First-principles data

At the HSE06 hybrid DFT level, the Au_{Si}-Fe_{i} associate in diamond cubic Si (space group Fd-3m, no. 227) (charge -1, spin 2, about Cs symmetry, nucleus: Au with 4 Si at 2.32 to 2.44 Å and 1 Fe at 2.53 Å, part of the defect, 2.53 Å from the atom with the most spin) (remark: transition-metal guests' couplings missed their lab check; the ground state is unsure) shows an isotropic HFCC of gold-197 of -1.92 MHz and a dipolar part T of the ¹⁹⁷Au hyperfine coupling (A∥ = a_iso + 2T) of 2.48 MHz.